Computed values

amorphous phase of In-Ga-Zn-O with 5:1:6 cation stoichiometry, O atom (bonded to 2 In and 2 Zn; 3.66 Å from the defect) at an O vacancy holding one H (charge +1; as H on metal; the missing O was bonded to 2 In and 2 Zn; nearest metals Zn at 2.0 Å, In at 2.3 Å, Zn at 2.4 Å, In at 2.5 Å and Zn at 2.9 Å); HSE06 on r²SCAN geometries (remark: such values missed their lab check; a learned potential made the glass); ¹⁷O quadrupolar coupling constant C_Q 1.78 MHz
clean alpha-phase Al2O3(1-102) substrate after HCl adsorption, coverage 0.82 per nm², reacted: split into Cl (on Al) and H (on O), 1 Cl-H bond opened; RPBE-D3//r²SCAN+rVV10 (remark: not checked against measurements; other products may be lower); energy of reactive adsorption from the gas phase, negative for exothermic adsorption -1.88 eV